We ran PET-OMAD-S (machine-learned potential) on Cs2YBiS4 in P2/m and found that its min. optical phonon freq. at Γ (imag. as negative) is 43.30 cm-1.
We ran MACE-MPA-0 (machine-learned potential) on YNiLi in Pmma (remark: doubtful: it relaxed to a cell whose proportions differ from the given one's by over 8%) and found that its min. optical phonon freq. at Γ (imag. as negative) is 16.02 cm-1.
We ran rVV10 on C4HClN2S2 in P21/c (P = 1.5 GPa) and found that its min. optical phonon freq. at Γ (imag. as negative) is 37.91 cm-1.
When Ce3Pt4Ge2Si2 in Immm is calculated with PET-OMat-S (machine-learned potential), the min. optical phonon freq. at Γ (imag. as negative) is 24.37 cm-1.
We ran GFN1-xTB (tight binding) on Cu6Sn in R-3m and found that its min. optical phonon freq. at Γ (imag. as negative) is 55.12 cm-1.
We ran PET-MAD-S 1.6 (machine-learned potential) on CuHg2GaS4 in I-42m and found that its min. optical phonon freq. at Γ (imag. as negative) is 35.74 cm-1.
We ran LDA on CuPt-ordered GaP0.5As0.5 in R3m (P = 1.5 GPa) and found that its min. optical phonon freq. at Γ (imag. as negative) is 67.62 cm-1.
When La2YScGa4 in P4/mmm is calculated with PET-OMAD-S (machine-learned potential), the min. optical phonon freq. at Γ (imag. as negative) is 29.50 cm-1.
When C2Cl4N3P in Cmcm (P = 4 GPa) is calculated with r2SCAN+D3(BJ), the min. optical phonon freq. at Γ (imag. as negative) is 44.63 cm-1.
We ran SevenNet-0 (machine-learned potential) on Mn2CoMg in F-43m (remark: not the ground state) and found that its min. optical phonon freq. at Γ (imag. as negative) is 141.6 cm-1.
When TaWIr6 in P-6m2 is calculated with SevenNet-0 (machine-learned potential), the min. optical phonon freq. at Γ (imag. as negative) is 57.92 cm-1.
When AuSi4P2 in C2/m is calculated with SevenNet-0 (machine-learned potential), the min. optical phonon freq. at Γ (imag. as negative) is 86.45 cm-1.